First-principles data

Task: estimate the vdW-DF-cx result for HfTiSn2C4 in P3m1.
Answer: V/N 15.5 Å³ per atom

Task: estimate the PET-OMat-S (machine-learned potential) result for cubic SrAu4Sb in #216.
Answer: modulus of rigidity (Hill average) 18.48 GPa, Young's modulus E in the Hill approximation 51.53 GPa, elastic stiffness constant C11 100.3 GPa, elastic stiffness constant C12 71.51 GPa, elastic stiffness constant C44 21.86 GPa and νH 0.394

Q: What does r2SCAN give for rhombohedral BaAu2In in #166 (remark: doubtful)?
A: The Drude plasma energy ħω_p along the c axis is 2.498 eV and the c-axis resistivity–mean free path product is 46.80 10⁻¹⁶ Ω m².

Task: estimate the rigid-ion Morse (force field) result for tetragonal Sr2Sc2O5 in #123.
Answer: V/N 14.8 Å³ per atom

Q: What does r2SCAN give for rhombohedral Ga4AlAs5 in #160?
A: The harmonic mean of the directional hole effective masses is 0.144 m0.

Q: What does optPBE-vdW give for cubic Ti6PdAg in #200?
A: The density of states N(E) averaged over approximately EF ± 0.2 eV is 1.350 states/eV per atom.

Q: What does r2SCAN give for monoclinic Pt6SiGe3 in #12?
A: The ΔHf is -0.49 eV per atom.

Task: estimate the MS1 result for tetragonal CaTi2Ir3 in #123.
Answer: density of states N(E) averaged over approximately EF ± 0.2 eV 0.492 states/eV per atom